Computed values

With r2SCAN, we obtain for Cu2Ag3Al [P2/m] a density of states within about 0.4 eV of the Fermi energy of 0.278 states/eV per atom. With PBE, we obtain for a Cu$_\text{Ni}$ center in Co1 Ni1 Pt1 [P3m1] (25% Cu) a density of states within about 0.4 eV of the Fermi energy of 1.099 states/eV per atom, a near-E$_{F}$ spin polarization of -67.25 %, a net spin magnetization integrated over the cell of 10.19 μ_B and a largest local spin magnetic moment μ$_{spin}$ of 1.835 μ_B. With LDA, we obtain for a Ge$_\text{Ga}$ center (site 3 of 5) in ordered GaP$_{0.2}$Sb$_{0.8}$ [R3m] (20% Ge) (remark: doubtful) a density of states within about 0.4 eV of the Fermi energy of 0.259 states/eV per atom. Calculations on a N$_\text{i}^{0}$ center in rocksalt ZrN [Fm$\bar{3}$m] (32-atom cell) with rev-vdW-DF2 yield a density of states within about 0.4 eV of the Fermi energy of 0.304 states/eV per atom. Calculations on C2 Si1 W1 [P6$_{3}$mc] with r2SCAN yield a density of states within about 0.4 eV of the Fermi energy of 0.430 states/eV per atom. With PBEsol, we obtain for As1 In2 N1 [P$\bar{4}$m2] (remark: doubtful) a density of states within about 0.4 eV of the Fermi energy of 0.160 states/eV per atom. Calculations on an Ag$_\text{Ru}$ center in Pt1 Ru1 [R$\bar{3}$m] (under +1% of biaxial strain in the (0001) plane ({111} on the underlying cubic axes), 1 in 16) with vdW-DF-cx yield a density of states within about 0.4 eV of the Fermi energy of 1.256 states/eV per atom. Calculations on a neutral Rh vacancy in RuRhAl2 [P4/mmm] (32-atom cell) with PBEsol (remark: doubtful) yield a density of states within about 0.4 eV of the Fermi energy of 0.408 states/eV per atom. With optB88-vdW, we obtain for Hf substituting for Ti in C54 TiSi2 [Fddd] (1 in 12) a density of states within about 0.4 eV of the Fermi energy of 0.367 states/eV per atom. With PBEsol, we obtain for a V$_\text{As}^{0}$ center in As1 Ni1 Rh1 [P4/nmm] (24-atom cell) (remark: doubtful) a density of states within about 0.4 eV of the Fermi energy of 0.662 states/eV per atom. Calculations on YThN2 [P4/mmm] with PBEsol yield a density of states within about 0.4 eV of the Fermi energy of 0.263 states/eV per atom, a highest phonon frequency at q = 0 for the cell used in the calculation of 375.9 cm⁻¹ and a mixing enthalpy with respect to Fm$\bar{3}$m ThN and Fm$\bar{3}$m YN of 21.08 meV atom⁻¹. With LAK, we obtain for PdPtAs4 [P21/c] a density of states within about 0.4 eV of the Fermi energy of 0.110 states/eV per atom. Calculations on a F$_\text{O}$ center (site 1 of 4) in O8 Ru2 Ti1 W1 [Cmm2] (6.25% F) with LDA (remark: doubtful: the average over energy may be far from the value at the Fermi level itself, and can even change the other way) yield a density of states within about 0.4 eV of the Fermi energy of 0.368 states/eV per atom. Calculations on A15 Nb$_{3}$Ir with r2SCAN yield a density of states within about 0.4 eV of the Fermi energy of 0.664 states/eV per atom. Calculations on a Ga$_\text{Al}$ center (site 2 of 3) in Al5 Mo1 [P6$_{3}$22] (1 in 30) with LDA yield a density of states within about 0.4 eV of the Fermi energy of 0.203 states/eV per atom. With rev-vdW-DF2, we obtain for a V$_\text{In}^{0}$ center (site 3 of 3) in ordered In$_{0.5}$Ga$_{0.5}$Te [Pm] (24-atom cell) a density of states within about 0.4 eV of the Fermi energy of 0.358 states/eV per atom. With optB86b-vdW, we obtain for B substituting for C in TiNbCN [P3m1] (25% B) a density of states within about 0.4 eV of the Fermi energy of 0.716 states/eV per atom. Calculations on PdPb2 [I4/mcm] with WC yield a density of states within about 0.4 eV of the Fermi energy of 0.485 states/eV per atom. Calculations on C5 Ge1 Sn6 [P3m1] with LDA (VWN) yield a density of states within about 0.4 eV of the Fermi energy of 0.189 states/eV per atom. With TPSS, we obtain for an Al$_\text{Si}$ center (site 5 of 7) in Co3 Ge1 Pt5 Si7 [Pm] (14.3% Al) a density of states within about 0.4 eV of the Fermi energy of 0.245 states/eV per atom. Calculations on Ta3NbC4 [Pm-3m] with r2SCAN (remark: doubtful) yield a density of states within about 0.4 eV of the Fermi energy of 0.307 states/eV per atom. Calculations on Au4 Cu5 Zn3 [P321] with PBE yield a density of states within about 0.4 eV of the Fermi energy of 0.300 states/eV per atom and a mixing enthalpy with respect to P$\bar{6}$m2 Cu$_{3}$Zn and P$\bar{6}$m2 Au$_{3}$Zn of -3.589 meV atom⁻¹. With PBEsol, we obtain for Ir1 Ru1 [P$\bar{6}$m2] a density of states within about 0.4 eV of the Fermi energy of 0.947 states/eV per atom. Calculations on a Sb$_\text{P}$ center in Fe1 Li1 P1 [P4/nmm] (25% Sb) with PBEsol yield a density of states within about 0.4 eV of the Fermi energy of 0.558 states/eV per atom. With LDA, we obtain for an As$_\text{Sn}$ center in ordered Ge$_{0.5}$SiSn$_{0.5}$C [I$\bar{4}$m2] (1 in 5) a density of states within about 0.4 eV of the Fermi energy of 0.119 states/eV per atom. Calculations on N substituting for C in MgCu2ZrC2 [P4/mmm] (25% N) with SCAN yield a density of states within about 0.4 eV of the Fermi energy of 0.390 states/eV per atom. Calculations on rutile WO$_{2}$ [P4$_{2}$/mnm] with PBEsol yield a density of states within about 0.4 eV of the Fermi energy of 0.319 states/eV per atom and a highest phonon frequency at q = 0 for the cell used in the calculation of 735.3 cm⁻¹. With AM05, we obtain for C6 Ge1 Pb1 Si6 Sn2 [Pm] a density of states within about 0.4 eV of the Fermi energy of 0.162 states/eV per atom. With r2SCAN, we obtain for a Ti$_\text{Na}^{0}$ center in O3-NaTiO$_{2}$ (28-atom cell) (remark: doubtful) a density of states within about 0.4 eV of the Fermi energy of 0.301 states/eV per atom, a near-E$_{F}$ spin polarization of 77.41 %, a net spin magnetization integrated over the cell of 4.006 μ_B and a largest local spin magnetic moment μ$_{spin}$ of 0.956 μ_B. With rev-vdW-DF2, we obtain for C3 Hf1 Ta2 [Cmcm] (remark: doubtful) a density of states within about 0.4 eV of the Fermi energy of 0.280 states/eV per atom. Calculations on Ge substituting for Ni in PtNiCuAl3 [R3m] (1 in 4) with r²SCAN+rVV10 yield a density of states within about 0.4 eV of the Fermi energy of 0.411 states/eV per atom. Calculations on an Al$_\text{Sn}$ center in Sn1 Te4 Zr1 [P$\bar{3}$m1] (1 in 4) with r2SCAN yield a density of states within about 0.4 eV of the Fermi energy of 0.336 states/eV per atom.